Simulation summary

formula	symmetry	case	method	remark	result
ZrN	Fm-3m	Sb at the Zr position, element-rich limits at μ_i = μ_i(pure element) or where a vacancy formation energy reaches zero, other compounds neglected	PBEsol on r2SCAN geometries	not checked against measurements	defect formation energy of dissolved Sb, Zr-rich chemical potentials, bulk Sb reference 6.45 eV; defect formation energy of dissolved Sb, N-rich chemical potentials, bulk Sb reference 3.47 eV
a 2-atom Co cluster on hydroxylated monoclinic HfO2(-111), with 2.3 terminal OH and 2.3 bridging OH per nm²	-	lowest form found, unreacted with the surface	r2SCAN+rVV10	this method missed its lab check; the reference is hcp Co, though this method puts fcc lower	ΔE per atom relative to bulk metal 2.21 eV
Ru(0001) with one hcp-bound O atom per four top-layer Ru atoms (2×2 periodicity)	-	C atom (bonded to 2 H and 2 C) of intact adsorbed Si(nPr)(OMe)3, 0.57 nm⁻² coverage	r2SCAN ΔSCF on r2SCAN+rVV10 geometries	not checked against measurements	core-level C 1s binding-energy shift (relative to C bonded to 2 H and 2 C in gaseous Si(nPr)(OMe)3, after adding the adsorbate-free surface's work function) -0.73 eV; initial-state part of the C 1s shift (relative to C bonded to 2 H and 2 C in gaseous Si(nPr)(OMe)3, after adding the adsorbate-free surface's work function) 1.06 eV; final-state (screening) part of the C 1s shift (relative to C bonded to 2 H and 2 C in gaseous Si(nPr)(OMe)3, after adding the adsorbate-free surface's work function) -1.79 eV
wurtzite GaN	P63mc	Be on Ga's site next to a vacancy of Ga, net spin 3 μB at charge -1 and 2 μB at charge -2, in a metastable form at charge -2	r²SCAN	the spin is unsure; such energies were too low in their lab check	vertical luminescence energy for conduction-band electron capture, initial defect charge -1 0.76 eV; vertical photoionization energy for electron emission from charge state -2 1.48 eV; vertical photoluminescence energy for hole capture at charge -2 0.89 eV; E_abs for hole photoemission to the valence band from q = -1 (vertical) 1.61 eV
ZrSi2	Cmcm	unsupported 1.19-nm-thick nanosheet with (110) faces, made, 20 atomic planes thick, silicon outermost on each side, initially 0.37 Å from the silicon plane beneath, conduction along [1-10] at 300 K	PBEsol on rescaled r2SCAN geometries	not checked against measurements	width-normalised Sharvin conductance G_Sh/W 3.64 G₀/nm; ballistic conductance per unit cross-sectional area 0.238 ×10¹⁵ S/m²; specific ballistic conductance (G/A) divided by its bulk value 0.986; conductivity relative to bulk at the same constant relaxation time 0.641
w-AlN	-	Be at the Al position adjacent to a N monovacancy, N↑ − N↓ equivalent to 0 μB at q = +2 and 1 μB at q = +1	HISS	-	mass-weighted displacement ΔQ between charge states +2 and +1 2.93 amu^½ Å; maximum ionic displacement between the +2 and +1 charge states 0.37 Å
amorphous In-Ga-Zn oxide (In:Ga:Zn = 3:1:1)	-	O atom (neighbours Ga at 1.77 Å (which has 5 O), Ga at 1.82 Å (5 O); 2.56 Å from the defect) at interstitial H (charge -1; as H on metal; nearest metals In at 1.8 Å, In at 2.2 Å, In at 2.8 Å, Ga at 3.6 Å and In at 3.6 Å)	r²SCAN	such values missed their lab check; a learned potential made the glass; the structure isn't a minimum in HSE06; usually not the lowest form at this charge; includes a lasting rearrangement of the glass; the sign means little, as η is near 1	electric quadrupole coupling constant C_Q of the O-17 nucleus -5.33 MHz; EFG tensor asymmetry 0.96
gas-phase reaction SiH2Cl2 + CH3SH → SiH2ClSCH3 + HCl	-	-	PW6B95-D3(BJ)//ωB97X-D3(BJ)	-	enthalpy change from reactants to products at 298 K 31.0 kJ/mol